Computed values

Calculations on ordered CuGa₀.₇₅Al₀.₂₅Se₂ (No. 1) with r2SCAN (remark: signs depend on the cell's orientation) yield a piezoelectric strain coefficient (d21) of -0.1 pC/N, a piezoelectric strain coefficient (d22) of 0.1 pC/N, a piezoelectric strain coefficient (d23) of 0.1 pC/N, a piezoelectric strain coefficient (d24) of 0.2 pC/N, a piezoelectric strain coefficient (d25) of 0.4 pC/N and a piezoelectric strain coefficient (d26) of 0.2 pC/N.

Calculations on electrons in Li2C2O4 (P21/c) with r2SCAN+SOC yield a Seebeck coefficient at 300 K (doping 1e+18 per cm³) of -715 μV/K, a Seebeck coefficient at 300 K (doping 1e+19 per cm³) of -517 μV/K, a Seebeck coefficient at 300 K (doping 1e+20 per cm³) of -318 μV/K and a Seebeck coefficient at 300 K (doping 1e+21 per cm³) of -125 μV/K.

With r2SCAN+U, we obtain for the Mg 2p3/2 level in MgVO₃ (magnesium vanadium oxide) (No. 63) a binding energy from the valence band top of 50.59 eV.

With HSE06+SOC, we obtain for holes in Au₃SbS₃ (No. 161) a highest power factor over relaxation time (with a coefficient of at least 100 microvolt per K, 300 K) of 3.0 ×10¹⁰ W/(m K² s).

With HSE06, we obtain for Ge₂SeS (No. 160) an electronic permittivity of 8.10, a refractive index of 2.85, a birefringence of 0.404, a reflectance below the gap of 0.230 and an electronic polarisability of 16.7 Å³ per formula unit.

With HSE06+SOC, we obtain for electrons in PbSb2O6-type SrSb2O6 (P-31m) a Seebeck coefficient at 300 K (doping 1e+18 per cm³) of -383 μV/K, a Seebeck coefficient at 300 K (doping 1e+19 per cm³) of -194 μV/K and a Seebeck coefficient at 300 K (doping 1e+20 per cm³) of -59 μV/K.

Calculations on SrSn₃S₄ (strontium tin sulfide) (No. 6) with r2SCAN and r2SCAN+rVV10 (remark: signs depend on the cell's orientation) yield an ions' part of the Pockels coefficient (r33) of 10.8 pm/V, an ions' part of the Pockels coefficient (r62) of -3.71 pm/V, an ions' part of the Pockels coefficient (r23) of -3.98 pm/V, an ions' part of the Pockels coefficient (r11) of -2.24 pm/V, an ions' part of the Pockels coefficient (r31) of -1.90 pm/V and an ions' part of the Pockels coefficient (r53) of -1.79 pm/V.

With r2SCAN, we obtain for Ca₃ZnAl₄O₁₀ (calcium zinc aluminum oxide) (No. 29) (remark: signs depend on the cell's orientation) a piezoelectric strain coefficient (d15) of -1.5 pC/N, a piezoelectric strain coefficient (d24) of -0.9 pC/N, a piezoelectric strain coefficient (d31) of -0.7 pC/N, a piezoelectric strain coefficient (d32) of -0.3 pC/N and a piezoelectric strain coefficient (d33) of 0.2 pC/N.